When Hg3BeTe4 [I-42m] (at 300 K) is calculated with r2SCAN+rVV10, the frequency below which heat is carried (50%) is 15 cm-1 and the frequency below which heat is carried (90%) is 59 cm-1.

We ran r2SCAN on γ-sodium tetrafluoroberyllate [Pnma] (T = 300 K) and found that its frequency below which heat is carried (50%) is 65 cm-1 and its frequency below which heat is carried (90%) is 159 cm-1.

When Ba2CoNbO6 [I4/mmm] (T = 300 K) is calculated with r2SCAN+U, the frequency below which heat is carried (50%) is 91 cm-1 and the frequency below which heat is carried (90%) is 260 cm-1.

When BaGeS2 [P21/c] (at 300 K) is calculated with r2SCAN+rVV10, the frequency below which heat is carried (50%) is 42 cm-1 and the frequency below which heat is carried (90%) is 132 cm-1.

When Cs2Ag2TiS4 [P4_2/mcm] (T = 300 K) is calculated with r2SCAN+rVV10, the frequency below which heat is carried (50%) is 29 cm-1 and the frequency below which heat is carried (90%) is 76 cm-1.

We ran r2SCAN on Ti2Ge3Si [C2221] (at 600 K) and found that its frequency below which heat is carried (50%) is 62 cm-1 and its frequency below which heat is carried (90%) is 154 cm-1.

When linnaeite (tricobalt tetrasulfide) (T = 600 K) is calculated with r2SCAN, the frequency below which heat is carried (50%) is 79 cm-1 and the frequency below which heat is carried (90%) is 187 cm-1.

When Y3MnInS7 [P6_3] (T = 600 K) is calculated with r2SCAN, the frequency below which heat is carried (50%) is 37 cm-1 and the frequency below which heat is carried (90%) is 110 cm-1.

When α-tungsten disilicide (T = 300 K) is calculated with r2SCAN, the frequency below which heat is carried (50%) is 114 cm-1 and the frequency below which heat is carried (90%) is 312 cm-1.

When wolframite nickel tungstate (T = 300 K) is calculated with r2SCAN+U, the frequency below which heat is carried (50%) is 70 cm-1 and the frequency below which heat is carried (90%) is 227 cm-1.

When tetragonal bismuth chloride oxide [P4/nmm] (T = 600 K) is calculated with r2SCAN+rVV10, the frequency below which heat is carried (50%) is 57 cm-1 and the frequency below which heat is carried (90%) is 359 cm-1.

We ran r2SCAN+rVV10 on Sr2CuCl6 [P2_1/c] (T = 300 K) and found that its frequency below which heat is carried (50%) is 30 cm-1 and its frequency below which heat is carried (90%) is 97 cm-1.

We ran r2SCAN on CeRu4P12 [Im-3] (at 300 K) and found that its frequency below which heat is carried (50%) is 107 cm-1 and its frequency below which heat is carried (90%) is 212 cm-1.

We ran r2SCAN+U on Mg3VO4 [Cmmm] (at 600 K) and found that its frequency below which heat is carried (50%) is 148 cm-1 and its frequency below which heat is carried (90%) is 346 cm-1.

We ran r2SCAN on SrCu2O3 [Cmmm] (T = 300 K) and found that its frequency below which heat is carried (50%) is 76 cm-1 and its frequency below which heat is carried (90%) is 243 cm-1.

When L10 MnIr (T = 600 K) is calculated with r2SCAN, the frequency below which heat is carried (50%) is 82 cm-1 and the frequency below which heat is carried (90%) is 155 cm-1.